Crystal	Symmetry	Case	Method	Density of states within about 0.2 eV of the Fermi level [states/eV per atom]
PtPdGe	Amm2	+1.8% shear strain between [010] and [001]	DFT-PBE	0.238